When Th2In (I4/mcm) is calculated with BLYP, the DOS near EF (about ±0.2 eV) is 1.081 states/eV per atom.